According to r2SCAN, SrCr2O7 [P21/c] (no spin) has a formation energy from the elements of -2.17 eV atom⁻¹.

According to r2SCAN, tetragonal Sc4AsSe3 [#139] has a formation energy from the elements of -1.79 eV atom⁻¹.

According to optB86b-vdW, trigonal Ta5Se8 [#164] has a formation energy from the elements of -0.63 eV atom⁻¹.

According to r2SCAN, MoB4 [P63/mmc] has a formation energy from the elements of -0.26 eV atom⁻¹.

According to HSE06, hexagonal ordered Ga0.75Al0.25N [#186] has a formation energy from the elements of -0.80 eV atom⁻¹.

According to r²SCAN+rVV10, tetragonal GeBrCl2 [#123] has a formation energy from the elements of -0.60 eV atom⁻¹.

At the r2SCAN level, cubic Ru2ZrSc [#225] shows a formation energy from the elements of -0.71 eV atom⁻¹.

At the r2SCAN level, KHg4 [I4/mmm] (no spin) shows a formation energy from the elements of -0.20 eV atom⁻¹. Measurements on KHg4 (phase not stated) find a formation enthalpy of -21.5 kcal/mol (298 K).

According to r2SCAN, orthorhombic GaCsP [#71] has a formation energy from the elements of -0.42 eV atom⁻¹.

At the r2SCAN level, hexagonal VTiB4 [#191] shows a formation energy from the elements of -0.94 eV atom⁻¹.

According to r²SCAN+rVV10, rhombohedral GePo [#160] has a formation energy from the elements of 0.09 eV atom⁻¹.

According to r²SCAN+U, triclinic MgCu7Y8O20 [#1] has a formation energy from the elements of -2.65 eV atom⁻¹.

According to r2SCAN, tetragonal AlTiIr2 [#139] has a formation energy from the elements of -1.01 eV atom⁻¹.

At the r2SCAN level, YI3 [R-3c] shows a formation energy from the elements of -1.58 eV atom⁻¹. In the lab, YI3 (R-3) shows a formation enthalpy of -137 kcal/mol (298 K).

At the r2SCAN level, triclinic BeSi3H6 [#2] shows a formation energy from the elements of 0.01 eV atom⁻¹.

At the r²SCAN+rVV10 level, Lu2PoS2 [Immm] shows a formation energy from the elements of -1.94 eV atom⁻¹.